Computed values

r²SCAN run on TaW5 [Cmmm, no. 65], -2.4% uniaxial strain along [001] finished: average DOS within approximately ±0.2 eV of the Fermi level = 0.333 states/eV per atom, E_strain = 10.47 meV per atom, uniaxial stress σ (positive in tension) = -8.748 GPa
PET-MAD-S 1.6 (machine-learned potential) run on Mg2Cd5STe6 [R3m], +2.4% biaxial strain in the (0001) plane finished: lowest ω_opt(Γ) (< 0 if imaginary) = 16.40 cm⁻¹
r²SCAN run on Ba4PIBr4 [Cm] finished: me* = 0.55 m₀
PBEsol run on BeZn3S4 [I-42m, no. 121] (remark: without LO-TO splitting) finished: highest-frequency Γ mode without LO–TO splitting = 531 cm⁻¹
HSE06 run on Ca4Zn [I4/m], on the lattice of Sr4Zn (remark: without LO-TO splitting) finished: highest-frequency Γ mode without LO–TO splitting = 120 cm⁻¹
r²SCAN run on Cs4TlCl5 [I4, no. 79] finished: length of lattice vector a = 10.86 Å, c = 6.958 Å, ρ_calc = 3.694 g/cm³, mean NN distance = 3.288 Å, min. Tl–1NN distance = 2.983 Å, longest Tl–X distance (X = first-shell neighbor) = 3.289 Å
MACE-MPA-0 (machine-learned potential) run on Ir4In4AlB [C2/m, no. 12] finished: VRH shear modulus G = 54.73 GPa, Hill Young's modulus EH = 145.4 GPa, Γ-point frequency of the computational cell's topmost phonon branch = 515.8 cm⁻¹, Poisson's ratio νH in the Hill approximation = 0.328, longitudinal sound velocity vl (polycrystalline) = 4.180 km s⁻¹, polycrystalline shear wave velocity = 2.113 km s⁻¹
PBEsol run on ScMg2Sb [P4/mmm] (remark: without LO-TO splitting) finished: highest-frequency Γ mode without LO–TO splitting = 268 cm⁻¹
HSE06 run on InGa3NAs3 [Pm] finished: compression modulus = 80 GPa
r²SCAN+SOC run on MnAu2 [I4/mmm, no. 139] finished: magnetic moment per atom = 1.40 μB per atom [measured: saturation moment per atom 1.16 μB (tetragonal, in a saturating field, field-induced ferromagnetic state, extrapolated to infinite field and 0 K, magnetization)]
WC run on HfAlC2 [P4/mmm, no. 123] (remark: without LO-TO splitting) finished: highest-frequency Γ mode without LO–TO splitting = 652 cm⁻¹
r²SCAN run on MgZn5GeO8 [Immm, no. 71] finished: hole effective mass (harmonic mean over directions) = 0.856 m₀, Γ-point frequency of the computational cell's topmost phonon branch = 612.9 cm⁻¹, energy relative to the composition-weighted average of Mg6GeO8 and Zn6GeO8 in their Fm-3m forms = -0.541 meV per atom